* NiSi (Pnma), Mg migration by the vacancy mechanism, on Si's site, paired with a vacancy of Si, axes b < a < c, rich limits set by the pure elements or spontaneous vacancies, ignoring other compounds: RPBE on r2SCAN geometries (remark: the same calculation in r2SCAN missed its lab check; an upper bound; diffusion in real samples may be far faster) activation energy for diffusion including vacancy formation in the nickel-rich limit 1.93 eV, activation energy for diffusion including vacancy formation in the silicon-rich limit 2.85 eV